DFT results

r²SCAN gives TaLaCa2N4 (space group Pmn2_1, orthorhombic) a highest linear electro-optical (Pockels) coefficient of 4.88 pm/V, a maximum n³r of 62.3 pm/V and a maximum electro-optic figure of merit n³r/ε (ε along the field) of 3.79 pm/V.